DFT results

We ran r²SCAN on HSE06 geometries on a defect pair of C-site F and Si-site vanadium in 4H-silicon carbide in P63mc, #186 (4H polytype, charge +2, spin 1, on the hexagonal site of C and the quasi-cubic site of Si, about C1 symmetry, nucleus: F with 1 Si at 1.86 Å and 1 V at 2.06 Å, part of the defect, 2.06 Å from the atom with the most spin) (remark: in a test radical the isotropic part was over 25% off the all-electron value) and found that its ¹⁹F isotropic hfc constant is 31.0 MHz and its anisotropic hf coupling A_aniso of ¹⁹F (A∥ = A_iso + 2A_aniso) is -7.77 MHz.
We ran HSE06 hybrid DFT on a defect pair of a vacancy on the O sublattice and a vacancy on the O sublattice in beta-gallia (charge +1, spin 1/2, on the O site with 3 Ga at a mean 1.91 Å and the O site with 3 Ga at a mean 1.87 Å, about C1 symmetry, nucleus: Ga with 2 O at 1.90 to 1.92 Å and 1 Ga at 2.56 Å, with the most spin) (remark: this charge is never the stable one) and found that its local spin population from Voronoi analysis is 0.303 electrons, its s-projected spin magnetization within the atom's PAW sphere is 0.019 electrons, its p-projected spin magnetization within the atom's PAW sphere is 0.097 electrons and its d-orbital spin population in the atom's PAW sphere is 0.007 electrons.
When the etch step *NH + HI(g) → I (on 1 Al) + *NH-H (HI splitting its H-I bond) on F/H-terminated AlN(10-10) (one F per surface Al, one H per surface N) (0.93 nm² cell) is calculated with rev-vdW-DF2//r²SCAN+rVV10 (remark: not checked against measurements), the reaction barrier measured from the adsorbed initial state is 2.39 eV, the relative TS energy (separated reactants = 0) is 2.01 eV, the ΔE‡_rev is 0.14 eV and the overall activation barrier ΔE‡ (largest uphill difference between any state and a subsequent one) is 2.39 eV.
We ran optB88-vdW//rev-vdW-DF2 on CO adsorbed on a silicon-terminated NbSi2(10-12) slab precovered with 11.7 oxygen atoms per nm² (1.53 nm² cell) (remark: the same calculation in rev-vdW-DF2 missed its lab check on clean surfaces; the surface itself rearranges; the layer rearranges into a higher form than its reference, and a lower one may exist; the layer has a lower arrangement that the search missed; may include a further rebuilding of the surface) and found that its surface binding energy of the adsorbate, E_b (negative if bound) is -1.27 eV and its ΔΔE_ads vs. clean surface (positive = weaker binding) is 0.10 eV.
We ran one-shot HSE06 on r²SCAN+rVV10 orbitals and geometries on a vacuum-separated ZrO2 (101) slab containing 6 cation planes and constructed from the tetragonal structure (space group P42/nmc) (indexed on a 3.6 × 3.6 × 5.2 Å cell, with 2 H2O taken up on each face, doped with 1 La for Zr and 1 interstitial H per 45 Å² cell, dopants in the second cation layer) (remark: not checked against measurements) and found that its dopant formation energy with H2O and hexagonal La2O3 as sources and monoclinic ZrO2 as sink is -0.391 eV per La.
When chromium disilicide (CrSi2) in P6222, #180 (C40 structure, in shear on (11-21) along [1-100], other stresses relaxed) is calculated with r2SCAN meta-GGA, the ε_⊥ (normal to the slip plane) at shear strain γ = 21% is 4.7 %, the ε_⊥ (normal to the slip plane) at shear strain γ = 24.5% is 6.2 % and the ε_⊥ (normal to the slip plane) at shear strain γ = 28% is 8.4 %.
When layered perovskite Sr5Ti4O13 (Ruddlesden-Popper type) with Sn occupying 1 of the Ti sites in every 2 formula units (stress-free, space group C2, the ideal Ruddlesden-Popper cell's axes a ≤ b) is calculated with PBEsol on r²SCAN+rVV10 geometries (remark: not checked against measurements), the mean Z*_aa(Sn) is 5.02 e, the average Sn Born charge Z* parallel to b is 5.02 e, the mean cc component of the Born effective charge tensor of Sn is 4.89 e, the mean Z*_aa(O) is -3.01 e, the average O Born charge Z* parallel to b is -3.01 e and the mean cc component of the Born effective charge tensor of O is -2.88 e.
When *Ru(CH2CHCHCH2)(CO)3 → *Ru(CH2CHCHCH)(CO)3 + *H on NH*-precovered Ru(0001), 7.5 NH* nm⁻² (1.59 nm² cell) is calculated with harmonic transition-state theory on optB88-vdW//rev-vdW-DF2 (remark: the same calculation in rev-vdW-DF2 missed its lab check on clean surfaces' barriers; a ligand is bound by another atom than usual; the layer has a lower arrangement that the search missed; may be too fast, as any rise to the separated fragments isn't counted), the log10 k_fwd (s⁻¹) at 200 °C is 7.9, the log10 k_fwd (s⁻¹) at 300 °C is 8.8 and the log10 k_fwd (s⁻¹) at 400 °C is 9.4.